gallium nitride, (Va_Ga–S_N) defect complex, net spin 3 μB at charge +1 and 2 μB at charge 0, in a metastable form at charge 0 by DD-r²SCAN + one-dimensional multiphonon theory with HSE06 coupling (remark: the spin is unsure; from an extrapolated curve; such values missed their lab check badly, and real capture can be far faster) -> hole capture cross-section σp at 300 K via direct multiphonon emission, defect charge q = 0 before capture 1.2e-17 cm²
the reaction Co(acac)2* → Co(CH3C(O)CHC(CH2)O)(acac)* + H* on Co/Si-terminated CoSi(100) precovered with 6.4 Cl per nm², 1.56 nm² cell, acac: acetylacetonate by harmonic transition-state theory on rev-vdW-DF2 (remark: this method missed its lab check on clean surfaces' barriers; may be too fast, as any rise to the separated fragments isn't counted) -> log10 k_fwd (s⁻¹) at 200 °C -3.6, log10 k_fwd (s⁻¹) at 300 °C -1.0, log10 k_fwd (s⁻¹) at 400 °C 0.9
tungsten disilicide (#139), solute Sb atoms, rich limits set by the pure elements or spontaneous vacancies, ignoring other compounds by optB86b-vdW on r²SCAN geometries (remark: not checked against measurements; may not be converged with the cell's size; this route is in doubt) -> activation energy for interstitial diffusion at equilibrium under W-rich conditions, referenced to the most stable site 9.11 eV, activation energy for interstitial diffusion at equilibrium under Si-rich conditions, referenced to the most stable site 8.65 eV
baddeleyite (zirconium dioxide), (N_O–Cl_O) defect complex, charge -1, spin 1/2, on the O site with 4 Zr at a mean 2.21 Å and the O site with 3 Zr at a mean 2.09 Å, about C1 symmetry, nucleus: Zr with 7 O at 2.06 to 2.30 Å, 5.56 Å from the atom with the most spin by DD-PBE0 on HSE06 geometries (remark: not checked against measurements) -> ⁹¹Zr nuclear quadrupole coupling constant (NQCC) -25.5 MHz
C on N's site in a stack of amorphous HfO2 and amorphous SiO2 between TiN(001) electrodes with 1.7 more O per nm², in the electrode's outer plane at interface 1 (with the amorphous HfO2), at a site bonded to 5 Ti, 8.6×10¹³ per cm² by LAK (remark: one site in one model) -> Bader effective charge of the C atom (negative = electrons gained) -1.86 e
adsorbate-free Cu (111) facet, C atom (bonded to 2 H, C and In) of intact adsorbed (3-dimethylaminopropyl)dimethylindium, coverage 1.14 per nm² by RPBE ΔSCF on r²SCAN+rVV10 geometries (remark: not checked against measurements; partly dissociated, with a bond stretched by over 18%; at best metastable, as a reacted form is lower) -> core-level C 1s binding-energy shift (relative to C bonded to 2 H, C and In in gaseous InMe2(dmp), after adding the adsorbate-free surface's work function) -1.15 eV
NiI2 adsorbed on Al-terminated Ni2Al3(10-11) by rev-vdW-DF2 (remark: this method missed its lab check) -> chemisorption or physisorption energy (negative if bound) -5.60 eV, formation energy (reference species: Ni(s), HI(g), H₂(g)) -4.71 eV
H/Ge(001)-(2×1), H-covered everywhere but the reaction site, reaction SiCl4(g) → SiCl3* + Cl* (dissociative adsorption; SiCl3 goes to the Ge atom and Cl to the Sn atom) at neighbouring atoms of two dimers in one row (bare Ge and bare Sn), 2.56 nm² cell by r²SCAN+rVV10 -> interatomic distance of the newly created Si-Ge bond in the reaction product 2.38 Å, interatomic distance of the newly created Cl-Sn bond in the reaction product 2.37 Å